Within PBEsol, an O-on-B substitution in ThB<sub>2</sub>C [R-3m, #166] (1/12 substitution) is found to have an average DOS within approximately ±0.4 eV of the Fermi level of 0.283 states/eV per atom.
Within LDA, a Mg-on-Ga substitution (3-fold site) in GaAlNAs [P3m1, #156] (dopant: Mg, 12.5%) is found to have an average DOS within approximately ±0.4 eV of the Fermi level of 0.090 states/eV per atom.
SnGe<sub>2</sub>CSi<sub>8</sub> [P1, #1] was studied in PBEsol, where its average DOS within approximately ±0.4 eV of the Fermi level equals 0.094 states/eV per atom and its mixing enthalpy with respect to P-1 SnGeSi<sub>4</sub> and P-1 GeCSi<sub>4</sub> equals 97.27 meV atom⁻¹.
Within PBE, TaMoS4 [P-6m2] is found to have an average DOS within approximately ±0.4 eV of the Fermi level of 0.331 states/eV per atom.
A neutral Si vacancy (site 5 of 6) in Ti<sub>2</sub>TaNbSi<sub>8</sub> [Cm, #8] (24-atom host supercell) was studied in PBEsol, where its average DOS within approximately ±0.4 eV of the Fermi level equals 0.305 states/eV per atom.
SrCa<sub>3</sub>Mg<sub>8</sub> [P3m1, #156] was studied in WC, where its average DOS within approximately ±0.4 eV of the Fermi level equals 0.698 states/eV per atom.
Within LDA, a 2D sheet of niobium diselenide (biaxial strain ε<sub>∥</sub> = -0.75%) (remark: doubtful) is found to have an average DOS within approximately ±0.4 eV of the Fermi level of 0.711 states/eV per atom.
Within LDA, a neutral C antisite on the Si site (site 1 of 2) in Ge<sub>3</sub>Si<sub>2</sub>C [P3m1, #156] (24-atom host supercell) is found to have an average DOS within approximately ±0.4 eV of the Fermi level of 0.130 states/eV per atom.